| compound | symmetry | system | method | remark | O 1s binding energy shift with respect to the corresponding site in the pristine bulk [eV] | O 1s BE shift referenced to the mean over O sites in the pristine host [eV] | O 1s BE shift due to initial-state effects, relative to the same lattice site in the pristine bulk [eV] | final-state contribution to the O 1s core-level shift relative to the same site in the perfect crystal [eV] |
|---|---|---|---|---|---|---|---|---|
| InGaZnO4 | P2/m | W on In's site next to a vacancy of Zn, Ga and Zn ordered in rows, charge +1, on the In site with 6 O at 2.17 to 2.23 Å, atom: O with 2 Ga at 1.83 to 1.84 Å and 1 Zn at 2.15 Å, 2.1 Å from the defect | r2SCAN ΔSCF | such values missed their lab check | -0.69 | -0.43 | -0.73 | 0.04 |